Simulation summary

strontium tellurite in P2₁/c / DFT-r2SCAN / electron mass (at 4° from the normal to the ab plane) 0.83 m_e / electron mass (at 4° from a) 1.1 m_e / electron mass (along b) 5.1 m_e
lead aluminate in Ama2 / DFT-r2SCAN / electron mass (along c) 0.68 m_e / electron mass (along a) 0.78 m_e / electron mass (along b) 5.7 m_e
AgK₂H₃ in Cmce / DFT-r2SCAN / electron mass (along c) 0.75 m_e / electron mass (along a) 0.89 m_e / electron mass (along b) 2.3 m_e
PmLiGeO₄ in Pbcn / DFT-r2SCAN / electron mass (along a) 0.43 m_e / electron mass (along b) 0.48 m_e / electron mass (along c) 0.57 m_e
(C₄H₄N₂)(C₂I₂F₄) in P-1 / r2SCAN+rVV10 / electron mass (at 19° from the normal to the bc plane) 5.6 m_e / electron mass (at 13° from [01−1]) 17 m_e / electron mass (at 15° from [011]) 27 m_e
AgLuS₂ in I4₁/amd / DFT-r2SCAN / electron mass (in the ab plane) 0.32 m_e / electron mass (along c) 0.27 m_e
RhCuSe₂ in R-3m / DFT-r2SCAN / electron mass (in the ab plane) 0.32 m_e / electron mass (along c) 0.26 m_e
NpLi₂F₈ in I4/mmm / DFT-r2SCAN / electron mass (in the ab plane) 29 m_e / electron mass (along c) 15 m_e
Bi₃SnK₅ in P2₁/c / r2SCAN+rVV10 / electron mass (along b) 0.089 m_e / electron mass (at 17° from [10−1]) 0.13 m_e / electron mass (at 22° from [101]) 0.14 m_e
Ra3Fe2O6 in I4/mmm / r2SCAN+U / electron mass (in the ab plane) 0.97 m_e / electron mass (along c) 2.1 m_e
C₆H₆AgN₃O₄ in P2₁/c / r2SCAN+rVV10 / electron mass (at 9° from [10−1]) 2.5 m_e / electron mass (at 16° from [101]) 2.8 m_e / electron mass (along b) 3.5 m_e
Sb₄O₇ in P-1 / DFT-r2SCAN / electron mass (at 19° from c) 0.80 m_e / electron mass (at 21° from [11−1]) 0.89 m_e / electron mass (at 15° from the normal to the bc plane) 1.6 m_e
AlGaP₂S₈ in P222 / r2SCAN+rVV10 / electron mass (along a) 1.5 m_e / electron mass (along c) 4.1 m_e / electron mass (along b) 4.4 m_e
C₁₉H₁₇Cl₂PPd in P-1 / r2SCAN+rVV10 / electron mass (at 4° from [111]) 4.7 m_e / electron mass (at 3° from [11−1]) 5.2 m_e
MnSb₄Se₇ in C2/m / r2SCAN+rVV10 / electron mass (along b) 0.12 m_e / electron mass (at 4° from a) 0.15 m_e / electron mass (at 4° from the normal to the ab plane) 0.55 m_e
Hf₂ZnSrN₄ in Cmcm / DFT-r2SCAN / electron mass (along a) 0.29 m_e / electron mass (along b) 0.86 m_e / electron mass (along c) 1.4 m_e
HgAg₂GeSe₂S₂ in C2 / r2SCAN+rVV10 / electron mass (at 8° from the normal to the ab plane) 0.12 m_e / electron mass (along b) 0.14 m_e / electron mass (at 8° from a) 0.18 m_e
RuBiF₆ in R-3 / DFT-r2SCAN / electron mass (in the ab plane) 38 m_e
VCdNaO₄ in Cmcm / DFT-r2SCAN / electron mass (along c) 1.9 m_e / electron mass (along b) 5.9 m_e / electron mass (along a) 7.2 m_e
MoAlAcO₆ in P312 / DFT-r2SCAN / electron mass (in the ab plane) 1.3 m_e / electron mass (along c) 1.9 m_e
Cs₂Sb₃O₁₃P₃ in P-1 / DFT-r2SCAN / electron mass (at 12° from a) 2.1 m_e / electron mass (at 10° from the normal to the ac plane) 4.2 m_e / electron mass (at 12° from the normal to the ab plane) 5.0 m_e
Na6CrP4 in P63mc / DFT-r2SCAN / electron mass (in the ab plane) 4.2 m_e / electron mass (along c) 1.7 m_e
Zr₃Ac₂K₂O₁₀ in I4/mmm / DFT-r2SCAN / electron mass (in the ab plane) 0.39 m_e
C₈H₈CoN₄O₂S₂ in P2₁/c / r2SCAN+rVV10 / electron mass (normal to the bc plane) 2.4 m_e / electron mass (along c) 19 m_e
VHTeSe in R3m / r2SCAN+rVV10 / electron mass (in the ab plane) 0.77 m_e / electron mass (along c) 1.0 m_e
ruthenium diselenide in C2/m / r2SCAN+rVV10 / electron mass (at 21° from [10−1]) 1.4 m_e / electron mass (along b) 1.7 m_e / electron mass (at 19° from [101]) 2.5 m_e
C10H12Cl4MnN2 in P-1 / r2SCAN+rVV10 / electron mass (at 13° from a) 7.5 m_e / electron mass (at 13° from the normal to the ac plane) 20 m_e
C₃₀H₂₆Cu₃N₄O₁₀ in P-1 / r2SCAN+rVV10 / electron mass (at 2° from [101]) 12 m_e
MgY₄S₇ in Cm / DFT-r2SCAN / electron mass (along b) 0.34 m_e / electron mass (at 3° from a) 0.69 m_e / electron mass (at 3° from the normal to the ab plane) 2.9 m_e
C₂₄H₂₆N₂O₁₄Zn₂ in P-1 / r2SCAN+rVV10 / electron mass (along b) 11 m_e
In₂Cu₂O₅ in P2/c / DFT-r2SCAN / electron mass (at 3° from the normal to the bc plane) 0.28 m_e / electron mass (along b) 0.36 m_e / electron mass (at 3° from c) 0.39 m_e
Sc₂AgKBr₈ in P2/m / r2SCAN+rVV10 / electron mass (along b) 0.78 m_e